Formula; Symmetry; System; Functional; Remark; Structural energy difference relative to the P213 form [meV/atom]
CsCl-type CoSi; Pm-3m; -; revPBE; doubtful: it includes the strain energy of another functional's geometry; 204.0
SiO2; P6222; -; BKS (force field); -; -53.60
CoGe; F-43m; -; LAK; doubtful: it includes the strain energy of another functional's geometry; 682.7
FeSi; F-43m; -; PET-OMat-S (machine-learned potential); -; 1224
NiSi; P63/mmc; relaxed from the NiAs structure type; r2SCAN meta-GGA; doubtful: it includes the strain energy of another functional's geometry; -12.73